Computed values

When hexagonal (OF$_{3}$)(PF$_{6}$) (space group P6$_{3}$) is calculated with r²SCAN+rVV10, the D$_{calc}$ is 2.78 g/cm^3, the energy relative to the most stable decomposition products is 121 meV per atom and the atomisation energy per atom is 2.78 eV per atom.